At the DFT-r2SCAN level, an In atom (bonded to 6 O; to 7 O without the defect; 2.93 Å from the defect) at interstitial H (charge -1; as a hydroxyl; nearest metals Zn at 2.4 Å, In at 2.6 Å, In at 2.6 Å, In at 2.7 Å and In at 2.9 Å) in amorphous InZnO_x (In/Zn = 5/1) (remark: not checked against measurements; a learned potential made the glass; metals trap two of the electrons, and in HSE06 such forms are almost never as stable as charge +1; includes a lasting rearrangement of the glass; without the cell's charged background, about 0.2 eV higher per unit of positive charge; with the core hole its sign may differ) shows an initial-state In 1s core-level shift (CLS) from the mean In binding energy in the defect-free film of -0.10 eV and a defect-induced initial-state shift in the In 1s binding energy of the same atom of -0.35 eV. According to DFT-r2SCAN, an In atom (bonded to 6 O; 3.62 Å from the defect) (the higher in shift of 2 such) at an O vacancy (charge 0; the missing O was bonded to 2 In and 1 Ga; nearest metals In at 1.7 Å, In at 1.9 Å, Ga at 2.6 Å, Ga at 3.1 Å and Ga at 3.4 Å) in amorphous phase of In-Ga-Zn-O with 3:2:1 cation stoichiometry (remark: not checked against measurements; a learned potential made the glass; with the core hole its sign may differ) has an initial-state In 1s core-level shift (CLS) from the mean In binding energy in the defect-free film of -0.27 eV and a defect-induced initial-state shift in the In 1s binding energy of the same atom of -0.15 eV.